Simulation summary

V_As+F near the interface of Al₂O₃ and Ga-terminated GaAs(001), interface 1 (cation-terminated upper (001) face of GaAs under Al₂O₃), 1.7 Å into GaAs; DFT-HSE06 (remark: one site in one model; shallow levels aren't counted; includes a wider rearrangement of the stack; its depth differs with its charge); thermodynamically stable charge state for EF at the GaAs valence band maximum: 2 e; thermodynamically stable charge state at EF = E_CBM in GaAs: -2 e